MgB$_2$TiO$_6$ (R-3)
functional: GGA-PBEsol
remark: without LO-TO splitting
ω$_{max}$(Γ): 1204 1/cm

marcasite-type RuSb2 (Pnnm), +2% biaxial strain in the (001) plane
functional: GGA-PBEsol
remark: without LO-TO splitting
ω$_{max}$(Γ): 228 1/cm

Au2InSb (P21/m)
functional: MACE-MPA-0 (machine-learned potential)
remark: without LO-TO splitting
ω$_{max}$(Γ): 132 1/cm

HfSi5Ge5C (Cm)
functional: PET-OMAD-S (machine-learned potential)
remark: without LO-TO splitting
ω$_{max}$(Γ): 704 1/cm

TiSiC$_2$ (P6$_3$mc)
functional: SevenNet-l3i5+D3(BJ) (machine-learned potential)
remark: without LO-TO splitting
ω$_{max}$(Γ): 772 1/cm

AlCu (P-6m2), -2.25% axial strain along [0001] at fixed cross-section
functional: EAM (force field)
remark: without LO-TO splitting
ω$_{max}$(Γ): 310 1/cm

Mo$_3$LiSe$_6$ (P-3m1)
functional: GFN1-xTB (tight binding)
remark: doubtful: it relaxed to a cell whose proportions differ from the given one's by over 8%; without LO-TO splitting
ω$_{max}$(Γ): 342 1/cm

B2 NiTi (Pm-3m)
functional: GGA-PBEsol
remark: without LO-TO splitting
ω$_{max}$(Γ): 212 1/cm

C (Fd-3m), at 6 GPa
functional: GGA-PBEsol
remark: without LO-TO splitting
ω$_{max}$(Γ): 1321 1/cm
experimental value: C (diamond, Fd-3m) at ambient pressure: highest zone-centre phonon 1332 cm⁻¹ (single crystal, T2g, Raman)

B$_6$N$_5$P (P-6m2)
functional: GFN1-xTB (tight binding)
remark: without LO-TO splitting
ω$_{max}$(Γ): 2009 1/cm

NbN (Fm-3m)
functional: r²SCAN
remark: without LO-TO splitting
ω$_{max}$(Γ): 352 1/cm

AlB$_5$P$_6$ (Amm2)
functional: PET-OMat-S+D3(BJ) (machine-learned potential)
remark: without LO-TO splitting
ω$_{max}$(Γ): 1027 1/cm

Si$_3$Ge$_2$Sn (P3m1), (0001)-plane biaxial strain: +1%
functional: LDA
remark: without LO-TO splitting
ω$_{max}$(Γ): 471 1/cm

MoTaS$_4$ (P-6m2), (0001)-plane biaxial strain: +1%
functional: r2SCAN+D3(BJ)-ATM
remark: without LO-TO splitting
ω$_{max}$(Γ): 448 1/cm

ordered W$_{0.5}$Mo$_{0.5}$Se$_2$ (Pmma), (100)-plane biaxial strain: +1%
functional: PBE+D3(BJ)
remark: without LO-TO splitting
ω$_{max}$(Γ): 335 1/cm

ordered Si$_{0.5}$Sn$_{0.5}$ (Pmma)
functional: r²SCAN
remark: without LO-TO splitting
ω$_{max}$(Γ): 404 1/cm